{"formula": "zinc blende ZnO doped with 8.33% Mg on the cation sites", "case": "stress-free, one quasi-random Zn44Mg4O48 cell", "xc": "HSE06 on r2SCAN+rVV10 geometries", "remark": "not checked against measurements", "energy relative to the wurtzite phase [meV per formula unit]": 25.2}
{"formula": "Cl⁻ + TaCl3(O2CH) dissociation channel of isolated TaCl4(O2CH)⁻", "xc": "ωB97M-V//ωB97X-D3(BJ)", "remark": "not checked against measurements", "dissociation energy at 0 K [eV]": 2.79}
{"formula": "diffusion of the Si self-interstitial along the coincidence interface of tetragonal MoSi2(110) with N-terminated wurtzite AlN(000-1)", "case": "matched at 4:9 surface cells, rotated by 0.1°, AlN strained by -2.8% and -3.1%", "xc": "RPBE", "remark": "the same calculation in r2SCAN missed its lab check; an idealized interface", "segregation energy from the same defect in bulk MoSi2 (negative if bound) [eV]": -5.11}
{"formula": "gaseous SnHF⁺", "case": "doublet, cation of: fluorohydridotin", "xc": "ωB97X-D3(BJ)", "Hirshfeld charge on the Sn atom [e]": 1.11, "Hirshfeld charge on the H atom [e]": 0.09, "Hirshfeld charge on the F atom [e]": -0.20, "Hirshfeld spin population on the Sn atom": 0.61, "Hirshfeld spin population on the H atom": 0.31, "Hirshfeld spin population on the F atom": 0.08}
{"formula": "RhAl", "sg": "#221", "case": "C atoms dispersed at random in the lattice interstices, 2.8 per 100 lattice sites", "xc": "PBEsol", "remark": "a cell changed shape, which a film might not allow", "density of states at the Fermi level [states/(eV atom)]": 0.37}
{"formula": "homogeneous gas reaction in which Ru(CH2CHCHCH2)(CO)2 oxidatively adds Si2H6 to afford Ru(CH2CHCHCH2)(SiH3)2(CO)2", "xc": "transition-state theory with Eckart tunneling on ωB97M-V//ωB97X-D3(BJ)", "remark": "this method missed its lab check on rates; overstated, as the saddle lies below the reactants; may be far slower at low pressure", "log10 of the rate constant in cm³ molecule⁻¹ s⁻¹ (100 °C, high-pressure limit)": -12.6, "log10 of the rate constant in cm³ molecule⁻¹ s⁻¹ (200 °C, high-pressure limit)": -13.2, "log10 of the rate constant in cm³ molecule⁻¹ s⁻¹ (300 °C, high-pressure limit)": -13.5, "log10 of the rate constant in cm³ molecule⁻¹ s⁻¹ (400 °C, high-pressure limit)": -13.7}
{"formula": "Ta at the hcp Ru (21-31) twin grain boundary", "case": "one solute atom per 0.93 nm²", "xc": "PBEsol", "remark": "only its sign in r2SCAN was checked against measurements", "Rice-Wang change in the work of separation per solute atom (negative if embrittling) (solute left where the cleavage finds it) [eV]": 0.06}
{"formula": "Mo(CO)6 on the (110) surface of molybdenum precovered with 4.6 oxygen atoms per nm²", "case": "1.75 nm² cell", "xc": "optB88-vdW//rev-vdW-DF2", "remark": "the same calculation in rev-vdW-DF2 missed its lab check on clean surfaces", "adsorption energy (negative if bound) [eV]": -3.93, "change in adsorption energy from the clean surface (positive if weaker) [eV]": 0.47}
{"formula": "metal-ferroelectric-metal stack of (001)-oriented P4mm BaTiO3 and Al(001) electrodes at zero bias", "case": "16 cation planes thick, ending in TiO2 below and BaO above, fcc Al strained to fit the film, abrupt single-domain model, polarized toward the top interface, polarity named as it started", "xc": "LDA on r2SCAN+rVV10 geometries", "remark": "not checked against measurements; the film lost most of its polarization as it relaxed; an electrode reconstructed; carriers spilled into the film in r2SCAN+rVV10, so barriers and fields reflect a pinned band edge, not the interface; rough, as the potential in the film isn't linear", "out-of-plane electric field in the film (negative if it opposes the polarization) [MV/cm]": -1.3}
{"formula": "amorphous SiO2 with 4.1 OH per nm²", "case": "reaction CHO2* + H2 → HCOOH + H* at a full inhibitor layer of HCOOH (bound by HCOOH + OH* → CHO2* + H2O; 4.1 per nm²), 1.45 nm² cell, gas at 10 Pa", "xc": "transition-state theory on optB88-vdW//r2SCAN+rVV10", "remark": "r2SCAN+rVV10 missed its lab check on layers' densities and losses; one patch of a glass that a learned potential made; the loss may only thin the layer; the slab has a lower form", "log10 of the net rate per site in s⁻¹, ignoring competing reactions (150 °C)": -12.8, "log10 of the net rate per site in s⁻¹, ignoring competing reactions (250 °C)": -10.0, "log10 of the net rate per site in s⁻¹, ignoring competing reactions (350 °C)": -8.1, "log10 of the net rate per site in s⁻¹, ignoring competing reactions (450 °C)": -6.8}
{"formula": "lanthanum- and aluminum-doped Pca2_1 HfO2 with the two dopants on 3.12% and 3.12% of the cation sites respectively and 1.56% of the O sites vacant for charge compensation", "case": "stress-free, one quasi-random Hf30LaAlO63 cell, single domain, axis 1 the long one and 3 along the polarization as counted from fluorite", "xc": "HSE06", "remark": "not checked against measurements", "elastic constant C11 [GPa]": 357, "elastic constant C22 [GPa]": 376, "elastic constant C33 [GPa]": 377, "elastic constant C23 [GPa]": 117, "elastic constant C13 [GPa]": 98, "elastic constant C12 [GPa]": 130}
{"formula": "interstitial C near the interface of SiO2 on 4H-SiC(1-100)", "case": "0.9 Å into the 4H-SiC from interface 1, bonded to 3 C at charge +2, bonded to 3 C + 1 Si at charge -4", "xc": "r²SCAN", "remark": "one site in one model; one charge is only metastable; includes a wider rearrangement of the stack; the defect moves or rebonds away from this site; not converged with the cell's size; an unsure charge correction; the same calculation in HSE06 missed its lab check", "transition level above valence band of 4H-SiC (-3/-4) [eV]": 2.78}